With RPBE-D3//r2SCAN+rVV10, we obtain for O* on clean Cu2O(111) (coverage of 0.81 nm⁻²) (remark: not checked against measurements; the gap nearly closes, so it's sensitive to the cell and method; the surface is metastable, as it has a lower form; a bond of the surface opens) an electronic adsorption energy ΔE_ads, exothermic negative of -3.80 eV and an E(adsorbate/surface) − E(surface) − ½E(O2) of -0.90 eV.
With binary-encounter-Bethe (BEB) theory on Hartree-Fock orbitals with an ωB97M-V threshold, we obtain for gaseous MoCl3(OEt) (name: trichloro(ethoxo)molybdenum) (remark: not checked against measurements; Hartree-Fock's electronic state may differ from DFT's) a total electron-impact ionization cross section Q_ion(70 eV) of 18.9 Å², a total electron-impact ionization cross section Q_ion(100 eV) of 18.7 Å², a total electron-impact ionization cross section Q_ion(200 eV) of 15.0 Å², a total electron-impact ionization cross section Q_ion(500 eV) of 8.89 Å² and a total electron-impact ionization cross section Q_ion(1000 eV) of 5.41 Å².
Calculations on the etch step (*N)2TiF2 + H2O(g) → (*N)TiF2(OH) + *NH (H2O breaking the Ti-N back bond; once the site has reacted with 1 HF; Ti in place of the reacting Si atom; the site also has a dative bond to *NH2) on β-Si3N4(0001) surface with 6.0 NH2 groups and 6.0 NH groups per nm² (cell area 1.50 nm²) with r2SCAN+rVV10 yield an out-of-plane dipole change per cell with the reaction products still adsorbed (relative to the surface before reaction, positive outwards) of 0.04 e Å.
With r²SCAN, we obtain for substitutional Mo on Si sites at the MoSi2(110)/TaN(0001) interface (tetragonal MoSi2, Ta-terminated WC-type TaN) (Si-site antisite (1.0 Å from the interface plane, one per 0.71 nm²), 4:9 commensurate cells, misorientation 0.1°, TaN strains 2.8% and 2.5%) (remark: not checked against measurements; an idealized interface, with no sites tried inside the TaN) an E_seg relative to a substitutional site in bulk MoSi2 (negative if bound) of -2.86 eV.
Calculations on an O vacancy next to the H interstitial (V_O–H_i) in beta-Ga2O3 (C2/m, no. 12) (O site, CN = 3 (Ga), d_avg = 1.91 Å, M = 0 μB (q = +3), 1 μB (q = +2), metastable at q = +3) with HISS (remark: it has rearranged away from the named sites; one charge is never the lowest (negative U); the pair isn't bound at some charges; one vibration describes it poorly; the host also self-traps holes; such values missed their lab check) yield an emission FWHM at 0 K for hole capture in charge state +2 of 0.47 eV.
With r²SCAN, we obtain for interstitial O paired with Al substituting for Cu in Cu (Fm-3m, no. 225) (108-site supercell, pair distance 1.77 Å, no shared host neighbors, O coordinated to 5 Cu) an excess relaxation volume of the pair over the two separated defects combined of -1.0 Å3, a largest displacement among the host lattice atoms of 0.20 Å, a partial charge on aluminum from Bader analysis of 1.96 e, a d_min(Al-Cu) of 2.42 Å, a distance of the aluminum atom from its nominal lattice position of 0.24 Å and a partial charge on oxygen from Bader analysis of -1.38 e.
Calculations on the initial uptake of SiCl4 with no inhibitor on bare Si0.5Ge0.5(100), with buckled dimers (p(2×2)) versus amorphous SiO2 with 4.1 OH per nm² (p_precursor = 10 Pa) with transition-state theory on r2SCAN+rVV10 (no better than guessing on published processes) (remark: this method missed its lab check on sticking probabilities; first steps on ideal surfaces, not a film's selectivity; one patch of a glass that a learned potential made; the limits are for a further step that takes 1 s or no time; the reference surface relaxed to a lower form; the slab has a lower form; this approach missed its lab check on selectivity; uptake on bare SiGe is rough) yield a lower bound of the base-10 logarithm of the relative uptake rate on bare SiGe versus SiO2 at 600 °C of 2.6 and a high end of the range of log10 uptake rate ratios for bare SiGe over SiO2 at 600 °C of 4.2.
Calculations on RuCp2 adsorbed on bare GaAs(110) (coverage 0.74 per nm², intact) with r2SCAN+rVV10 yield an adsorbate charge state from Bader charge analysis (net charge, electron gain negative) of 0.03 e and a change in vacuum level on adsorption of -0.64 eV.
With LAK on r2SCAN geometries, we obtain for an In atom (bonded to 4 O at 2.03 to 2.16 Å) in InGaZnO4 in a low-density amorphous state at 4.75 g/cm³ (quenched structure 1, no defects) (remark: such values missed their lab check, which had only other elements; a learned potential made the glass) a ¹¹⁵In quadrupole coupling C_Q (eQV_zz/h) of -357 MHz.
With ωB97M-V//ωB97X-D3(BJ), we obtain for the gas-phase reaction Ru(EtCp)2 + C6H5OH → Ru(OC6H5)(EtCp) + EtCpH (second reactant: a molecular model of a phenolic hydroxyl; surface modeled: an oxidised carbon mask, or a resist; EtCpH: 1-ethylcyclopentadiene) (remark: not checked against measurements; the saddle lies below the separated products) an activation enthalpy at 298 K relative to the separated reactants on the singlet surface of 185.3 kJ/mol.
With scalar-relativistic ωB97M-V, we obtain for a two-atom system of uncharged Mg and Rh in free space (unrestricted formalism, lowest electronic state obtained) (remark: unlike r2SCAN's) a N_α − N_β at R = 0.6 Å of 3.
Calculations on the reaction La* + 3 F* + 3 HI(g) → La vacancy + LaI3(g) + 3 HF(g) at a top La atom (originally bonded to 9 F) on LaF3(0001) (1.33 nm² supercell) with HSE06-D3(BJ)//r2SCAN+rVV10 (remark: r2SCAN+rVV10 missed its lab check on which materials etch) yield a ΔE_rxn per atom removed (overall reaction) of 5.78 eV.